Formula & Space group & Method & Δn at 589 nm (for hν < direct E$_{g}$) & sub-direct-gap refractive index n(589 nm) \\
\hline
Sr$_{3}$B$_{2}$O$_{6}$ & R$\bar{3}$c & r2SCAN+rVV10 with independent particles and HSE06's gap, at 589 nm & 0.088 & 1.72 \\
WAlO$_{4}$ & C2/m & r2SCAN+rVV10 with independent particles and HSE06's gap, at 589 nm & 0.519 & 2.43 \\
B$_{4}$P$_{4}$N$_{4}$Se$_{3}$ & Cm & r2SCAN with independent particles and HSE06's gap, at 589 nm & 0.089 & 2.15 \\
MoCaBa$_{2}$O$_{6}$ & Fm$\bar{3}$m & r2SCAN with independent particles and HSE06's gap, at 589 nm & 0.000 & 2.22 \\
Ti$_{3}$O$_{3}$N$_{2}$ & Cmcm & r2SCAN with independent particles and HSE06's gap, at 589 nm & 0.409 & 2.81 \\
Sn$_{3}$Hg$_{3}$Rb$_{4}$F$_{18}$ & P$\bar{3}$ & r2SCAN+rVV10 with independent particles and HSE06's gap, at 589 nm & 0.496 & 1.79 \\
ZrCu$_{2}$Cl$_{6}$ & Cm & r2SCAN+rVV10 with independent particles and HSE06's gap, at 589 nm & 0.246 & 2.12 \\